{"compound": "zinc blende SiGe", "system": "+2.4% biaxial strain in the (110) plane", "method": "LDA", "calculated band gap [eV]": 0.30, "measured": "Si0.5Ge0.5 (alloy, amorphous): optical gap = 1.43 eV (film, hydrogenated a-Si,Ge:H, about 50 at.% Ge, magnetron sputtered, Tauc plot)"}
{"compound": "Ga2AlInAs3Sb", "space_group": "No. 8", "system": "-1% biaxial strain in the (100) plane", "method": "evGW0@r2SCAN", "calculated band gap [eV]": 1.18}
{"compound": "MnSn4", "space_group": "No. 229", "method": "LDA", "remark": "without LO-TO splitting", "highest phonon wavenumber at q = 0 (without LO–TO splitting) [1/cm]": 234}
{"compound": "TiSiC2", "space_group": "No. 156", "system": "at 12 GPa", "method": "r²SCAN", "remark": "without LO-TO splitting", "highest phonon wavenumber at q = 0 (without LO–TO splitting) [1/cm]": 791}
{"compound": "In4Al3NP6", "space_group": "R3m", "method": "r²SCAN", "volume [Å3/atom]": 22.0}
{"compound": "BaIrRhO6", "space_group": "P312", "system": "+0.5% uniaxial strain along [0001]", "method": "PBEsol", "volume [Å3/atom]": 14.7}
{"compound": "Cs2FeGeTe4", "space_group": "No. 121", "method": "PBEsol", "magnetization M [μB per atom]": 0.50}
{"compound": "delafossite RhPdO2", "system": "-1% uniaxial strain along [11-20]", "method": "r²SCAN", "average DOS within approximately ±0.2 eV of the Fermi level [states/eV per atom]": 0.144, "energy relative to the unstrained structure [meV/atom]": 0.517, "uniaxial stress (+ tensile, − compressive) [GPa]": -1.484}
{"compound": "Pb2Hg2Zn3Te7", "space_group": "No. 160", "method": "PBEsol0+SOC", "calculated band gap [eV]": 1.35}
{"compound": "V2Fe", "space_group": "No. 164", "system": "at 7.5 GPa", "method": "HISS", "average DOS within approximately ±0.2 eV of the Fermi level [states/eV per atom]": 0.222}
{"compound": "In3GaSe2S2", "space_group": "No. 160", "system": "+3% uniaxial strain along [11-20]", "method": "optB88-vdW", "volume [Å3/atom]": 28.0}
{"compound": "NbNi2", "space_group": "C2/m", "method": "PET-OMat-S (machine-learned potential)", "maximum zone-centre vibrational frequency of the computational cell [1/cm]": 269.7}
{"compound": "SrAg2Se2", "space_group": "No. 164", "method": "vdW-DF2", "lowest zone-centre optic mode frequency (negative when imaginary) [1/cm]": 44.58}
{"compound": "Ra2LaMoO6", "space_group": "No. 225", "system": "-1.5% biaxial strain in the (001) plane", "method": "HSE06", "volume [Å3/atom]": 15.9}
{"compound": "Cd2Zn2Se3Te", "space_group": "C2", "method": "vdW-DF", "effective mass of electrons [mₑ]": 0.06}
{"compound": "Zr4InSnN2", "space_group": "No. 187", "method": "r2SCAN+D3(BJ)-ATM", "average DOS within approximately ±0.2 eV of the Fermi level [states/eV per atom]": 0.430}